Calculated properties

The initial uptake of MoO2Cl2 after the inhibitor aniline (100 Pa; a layer with a one-molecule gap in each cell wherever it stays) on bare Mo(110) versus 4H-SiC(0001), with one OH on each top Si atom (precursor at 10 Pa) was studied in transition-state theory on rev-vdW-DF2//r2SCAN+rVV10 (no better than guessing on published processes) (remark: this method missed its lab check on sticking probabilities; first steps on ideal surfaces, not a film's selectivity; this approach missed its lab check on selectivity; uptake on Mo(110) may be too high; uptake on hydroxylated SiC is rough), where its log₁₀ of the uptake selectivity ratio, Mo(110) over hydroxylated SiC, at 250 °C equals 9.8, its log₁₀ of the uptake selectivity ratio, Mo(110) over hydroxylated SiC, at 400 °C equals 9.0 and its log₁₀ of the uptake selectivity ratio, Mo(110) over hydroxylated SiC, at 550 °C equals 8.4.